{"formula": "In4Al2N5P", "sg": "Cm", "case": "+1.2% biaxial strain in the (001) plane", "xc": "PBEsol", "a-axis length [Å]": 18.53, "length of lattice vector b [Å]": 3.452, "unit-cell edge length c [Å]": 5.729, "density [g/cm3]": 5.570, "mean nearest-neighbor separation [Å]": 2.081, "shortest bond length from In to its first coordination sphere [Å]": 2.118}
{"formula": "Li2La2Ti3Se10", "sg": "I4/mmm", "case": "at 4 GPa", "xc": "PBEsol", "density of states N(E) averaged over approximately EF ± 0.4 eV [states/eV per atom]": 0.210}
{"formula": "HfTiBr5Cl3", "sg": "P1", "case": "+3% biaxial strain in the (001) plane", "xc": "PET-OMAD-S+D3(BJ) (machine-learned potential)", "cell volume per atom [Å³/atom]": 27.9}
{"formula": "β-tin Si", "sg": "I41/amd", "xc": "RPBE", "density of states N(E) averaged over approximately EF ± 0.2 eV [states/eV per atom]": 0.358, "average vF [10⁵ m/s]": 12.50}